Calculated properties

monoclinic AgBi₂S₃F(0 1 0) (#11), 3.9 Å thick layer
functional: PBEsol
conduction band minimum below the vacuum level: 3.9 eV

rhombohedral Cd₅Hg₃S₄Se₄ (#160), neutral interstitial Se (Seᵢ), 48-atom simulation cell, with respect to the elemental phases
functional: PBEsol
defect formation enthalpy ΔHf: 1.2 eV

monoclinic ordered Mg₀.₁₂₅Zn₀.₈₇₅O (#5), neutral O vacancy (VO) (site 1 of 4), 32-atom simulation cell, with respect to the elemental phases
functional: HSE06
remark: doubtful: it includes the strain energy of another functional's geometry
defect formation enthalpy ΔHf: 4.0 eV

Li2ZnGeO4 (Pmn21)
functional: LDA
remark: doubtful: it includes the strain energy of another functional's geometry
ΔHf: -2.1 eV per atom

NaO2Br (P21/c), (010) surface, 5.7 Å film
functional: HISS
ionization potential (IP): 6.0 eV

rhombohedral BaSr₂Cu (#166)
functional: LDA
mean density of states in a window of roughly ±0.2 eV centred on EF: 1.116 states/eV per atom
mean Fermi speed: 2.363 10⁵ m/s

rhombohedral SrAuAg₂ (#160)
functional: PBEsol
remark: without LO-TO splitting
highest optical phonon frequency at Γ: 165 cm-1

monoclinic La₃PdZn (#12)
functional: PBEsol
mean density of states in a window of roughly ±0.2 eV centred on EF: 0.960 states/eV per atom
G_Hill: 14.15 GPa
Young's modulus E in the Hill approximation: 39.06 GPa
VRH Poisson's ratio: 0.380
longitudinal wave velocity of the polycrystalline aggregate: 3.119 km/s
shear sound speed (polycrystalline): 1.373 km/s

PdZn8 (I4/mmm), (100) surface, 8.1 Å film
functional: r2SCAN+SOC
WF: 3.9 eV

orthorhombic Y₄ZnGa₃ (#25), Sn substituting for Ga (SnGa) (site 3 of 3), 1/12 substitution
functional: r2SCAN
mean density of states in a window of roughly ±0.4 eV centred on EF: 0.800 states/eV per atom

trigonal SrCoAsO₆ (#149)
functional: r2SCAN
ΔHf: -1.7 eV per atom

rhombohedral CaIn₂PbCl₆ (#146), neutral interstitial In (Inᵢ), simulation box of 30 atoms
functional: HSE06
computed E_LUMO − E_HOMO: 0.664 eV
total spin moment ms of the cell: 0.997 Bohr magnetons
maximum atom-resolved spin moment: 0.184 Bohr magnetons

TaWCr2 (P4/mmm), neutral Cr vacancy, 32-atom cell
functional: HSE06
mean density of states in a window of roughly ±0.4 eV centred on EF: 0.595 states/eV per atom

trigonal Ba₂Si (#157)
functional: r2SCAN
cell parameter a: 8.741 Å
lattice parameter c: 5.196 Å

rhombohedral PdNiF₆ (#148), Pt substituting for Ni (PtNi), 1/4 substitution
functional: LDA
remark: doubtful: it includes the strain energy of another functional's geometry
substitutional energy: 2.0 eV

monoclinic RbCaBrI₂(0 1 0) (#11), 6.9 Å thick layer
functional: PBEsol
E_surf: 0.2 J/m^2

tetragonal Cs₂GeI₄ (#139), neutral I vacancy (VI) (next to 1 Ge), 35-atom simulation cell, with respect to the elemental phases
functional: PET-OMat-S+D3(BJ) (machine-learned potential)
defect formation enthalpy ΔHf: 2.0 eV

hexagonal Lu₅Rh₃ (#193), neutral Rh-on-Lu antisite (RhLu) (8-fold site), simulation box of 32 atoms
functional: r2SCAN+SOC
mean density of states in a window of roughly ±0.4 eV centred on EF: 0.567 states/eV per atom

CoNiSi (Pnma), (110) surface, 5.9 Å film
functional: r2SCAN
⟨dNN⟩: 2.278 Å
z_max − z_min of the slab's atomic positions: 5.129 Å
minimum atomic pair distance r_min: 2.223 Å

DyPd2Pb (Fm-3m)
functional: PBEsol
magnetization M: 1.2 Bohr magnetons per atom

trigonal Fe₇Co₂ (#164)
functional: PET-OMat-S (machine-learned potential)
ΔHf: 0.0 eV per atom

tetragonal BaCrS₂ (#129), Al substituting for Cr (AlCr), 1/8 substitution
functional: PBEsol
remark: doubtful: the moment doesn't fit the electron count, so bands are partly filled on this k-mesh
computed E_LUMO − E_HOMO: 0.000 eV

Ba2RuO2Se2 (C2/m), As substituting for Se, 25% As
functional: PBEsol+DMFT
largest screened d-shell local moment in the paramagnetic phase: 1.663 Bohr magnetons
maximum short-time (τ = 0) d-shell moment: 2.115 Bohr magnetons

tetragonal Sr₂Cu₄Ga₃Sn (#115)
functional: rev-vdW-DF2
ΔHf: -0.3 eV per atom

orthorhombic Cu₂SiS₃(1 1 0) (#36), 10.9 Å thick layer
functional: r2SCAN+D4
ionization potential (IP): 5.4 eV

In5N2PAs2 (Imm2), neutral In vacancy (next to 2 As and 2 P), 30-atom cell, from the pure elements
functional: LDA
remark: doubtful: it includes the strain energy of another functional's geometry
defect formation enthalpy ΔHf: 3.2 eV

WMoIrAg, (001) thin film, ca. 10 Å thick, in the ordered crystal's own setting
functional: TM
WF: 4.3 eV

tetragonal Ag₉Zn₂Al (#123), neutral Ag vacancy (VAg) (site 1 of 4), simulation box of 24 atoms
functional: HSE06
remark: doubtful
mean density of states in a window of roughly ±0.4 eV centred on EF: 0.232 states/eV per atom

ZrIr2Zn (Fm-3m), neutral Ir vacancy, 32-atom cell
functional: r2SCAN
mean density of states in a window of roughly ±0.4 eV centred on EF: 0.254 states/eV per atom

orthorhombic PtSi₂(0 1 0) (#58), 12.0 Å thick layer
functional: HSE12+SOC
mean density of states in a window of roughly ±0.2 eV centred on EF: 0.291 states/eV per atom

MgCd2Zn5O8 (Pm), neutral Cd vacancy (site 1 of 2), 32-atom cell
functional: optPBE-vdW
remark: doubtful: the moment doesn't fit the electron count, so bands are partly filled on this k-mesh
total spin moment ms of the cell: 1.752 Bohr magnetons
maximum atom-resolved spin moment: 0.361 Bohr magnetons

tetragonal WNi₆Ga (#123), Si substituting for Ga (SiGa), 1/4 substitution
functional: r2SCAN
mean density of states in a window of roughly ±0.4 eV centred on EF: 0.731 states/eV per atom